Simulation summary

NaVCl₆ (R-3, rhombohedral) by GGA-PBEsol (remark: doubtful) -> direction-averaged optical dielectric constant 5.539, orientationally averaged refractive index in the long-wavelength limit 2.353
KRbPdH₂ (Cmcm, orthorhombic) by r²SCAN -> direction-averaged optical dielectric constant 4.706, orientationally averaged refractive index in the long-wavelength limit 2.169
Rb2TeI6 (Fm-3m) by EV93 -> direction-averaged optical dielectric constant 4.782, orientationally averaged refractive index in the long-wavelength limit 2.187, ne − no 0.000
K2ScSbTeS3 (Pm) by r²SCAN -> direction-averaged optical dielectric constant 7.070, orientationally averaged refractive index in the long-wavelength limit 2.659
Cs₂PdH₄ (P4₂/mnm, tetragonal) by SOGGA -> direction-averaged optical dielectric constant 2.969, orientationally averaged refractive index in the long-wavelength limit 1.723, ne − no 0.017
CsAuSe₃ (C2/c, monoclinic) by r²SCAN -> direction-averaged optical dielectric constant 5.951, orientationally averaged refractive index in the long-wavelength limit 2.439
Ca₃PbF₈ (Pm-3m, cubic) by GGA-PBEsol -> direction-averaged optical dielectric constant 2.610, orientationally averaged refractive index in the long-wavelength limit 1.616, ne − no 0.000
Zn₃Al₂S₅Se (R3, rhombohedral) by r²SCAN+D3(BJ) -> direction-averaged optical dielectric constant 5.069, orientationally averaged refractive index in the long-wavelength limit 2.252, ne − no 0.011
Be₃Cd₂Zn₂Te₇ (R3m, rhombohedral) by GGA-PBEsol (remark: doubtful) -> direction-averaged optical dielectric constant 8.393, average κL at 300 K 6.760 W/m·K, phonon thermal conductivity perpendicular to the c-axis at 300 K 7.892 W/m·K, lattice thermal conductivity κL along c at 300 K 4.495 W/m·K, isotopically pure lattice thermal conductivity κ_pure at 300 K, averaged over x, y and z 7.109 W/m·K, orientationally averaged refractive index in the long-wavelength limit 2.897
davemaoite (CaSiO₃) (Pm-3m, cubic) by AM05 -> direction-averaged optical dielectric constant 3.826, orientationally averaged refractive index in the long-wavelength limit 1.956, ne − no 0.000 [experimental value: CaSiO3 (wollastonite, P-1): size of the birefringence = 0.014 (single crystal, at 589 nm); CaSiO3 (β, wollastonite, P-1): refractive index = 1.61]
Cd2AlIn3O8 (R-3m) by r²SCAN -> direction-averaged optical dielectric constant 4.184, orientationally averaged refractive index in the long-wavelength limit 2.045
BeCu₂Br₂Cl₂ (Fmm2, orthorhombic) by r²SCAN -> direction-averaged optical dielectric constant 3.733, orientationally averaged refractive index in the long-wavelength limit 1.932